Calculated properties

CoNb2O6 (C2/m)
functional: r²SCAN+U
effective mass of electrons along the crystallographic b axis: 0.83 m_0
conduction-band effective mass at 10° from the a axis: 3.1 m_0
electron effective mass me* at 10° from the (001) normal: 16 m_0

tetragonal BaSrBr2F2 (No. 99)
functional: r2SCAN
ab-plane effective electron mass: 0.44 m_0
electron mass parallel to the c-axis: 1.2 m_0

monoclinic HgBeTe2 (No. 8)
functional: r²SCAN+rVV10
electron mass parallel to the c-axis: 0.16 m_0
effective mass of electrons along the crystallographic b axis: 0.24 m_0
conduction-band effective mass along the bc-plane normal: 0.51 m_0

monoclinic Mg2(AsO4)F (No. 9)
functional: r2SCAN
electron effective mass me* at 13° from the (001) normal: 0.44 m_0
effective mass of electrons along the crystallographic b axis: 0.48 m_0
conduction-band effective mass at 13° from the a axis: 0.49 m_0

alpha-samarium(III) molybdate
functional: r2SCAN
conduction-band effective mass at 9° from the a axis: 1.7 m_0
effective mass of electrons along the crystallographic b axis: 4.3 m_0
electron effective mass me* at 9° from the (001) normal: 6.5 m_0

rhombohedral Mn3GeCl8 (No. 166)
functional: r²SCAN+U+rVV10
ab-plane effective electron mass: 1.7 m_0

Ni(NH3)2Br2 (C2/m)
functional: r²SCAN+U+rVV10
electron mass parallel to the c-axis: 1.7 m_0
effective mass of electrons along the crystallographic b axis: 4.5 m_0

rhombohedral Zn4Se3S (No. 160)
functional: r2SCAN
ab-plane effective electron mass: 0.16 m_0
electron mass parallel to the c-axis: 0.16 m_0